crystal; space group; functional; phonon-limited resistivity at 300 K along the most conductive direction (r2SCAN) [μΩ-cm]; resistivity anisotropy ρ_max/ρ_min (r2SCAN); phonon-limited electrical resistivity at 77 K from the Ziman formula [μΩ-cm]; temperature coefficient of the phonon-limited resistivity at 300 K in r2SCAN [% per K]; Drude relaxation time at 300 K (r2SCAN) [fs]; ħω_p (r²SCAN) [eV]
KCu10Se2; P4/mmm; DFT (r2SCAN); 13.06; 8.35; 3.61; 0.35; 17.7; 3.87